Simulation summary

## Ba2GaSe3 [C2]
r²SCAN results
cell volume per atom: 35.4 A^3/atom

## MgIrO₄ [Pnc2, no. 30]
r²SCAN results
cell volume per atom: 10.7 A^3/atom